compound	symmetry	system	functional	remark	result
IrNiO4(110) slab	I41md	d_slab = 6.6 Å	PBEsol	-	work function 6.53 eV
CrI3	R-3	nanosheet, layer number N = 1	LDA	-	largest spin moment on one atom 2.842 μB; magnetocrystalline anisotropy (positive for an easy axis) 0.188 meV/atom; magnetocrystalline anisotropy per area of the film (positive for an easy axis) 0.578 mJ/m²; orbital moment of the most magnetic element 0.097 μB
Co2Si3Ti3	Cmcm	-	PBEsol	-	computed band gap 0.00 eV
orthorhombic CsIO4(001) slab	-	d_slab = 7.2 Å	HSE06	-	computed smallest direct gap 4.972 eV
TiV2Ta3Ge3	Amm2	-	MACE-MPA-0 (machine-learned potential)	-	energy of formation -0.41 eV per atom
Ba3CaMg(010) slab	Cmcm	d_slab = 12.1 Å	r2SCAN+SOC	-	density of states within about 0.2 eV of the Fermi level 1.494 states/eV per atom
FrLuSe2(11-20) slab	R-3m	d_slab = 10.3 Å	PET-MAD-S 1.6+D3(BJ) (machine-learned potential)	-	surface energy 0.60 J/m²
YLuO3	Cm	Zr substituting for Lu (site 2 of 3), 1 in 6	r2SCAN	-	computed widest gap near the Fermi level 3.775 eV; computed gap between filled and empty levels 0.563 eV
GaS4Tl3	I422	-	LDA	-	energy of formation -0.21 eV per atom
AlO3Sc perovskite	-	Ta atom occupying an Al lattice site, 1 of 8 replaced	HISS	-	computed widest gap near the Fermi level 4.564 eV; computed gap between filled and empty levels 2.320 eV; net spin moment of the cell 2 μB
InPt3(100) slab	I4/mmm	d_slab = 6.1 Å	r2SCAN	-	surface energy 1.56 J/m²
Al2Co2Ge	P-3m1	neutral Co interstitial, 30-atom supercell, referenced to the pure elements	LDA	doubtful: it includes the strain energy of another functional's geometry	defect formation energy -0.93 eV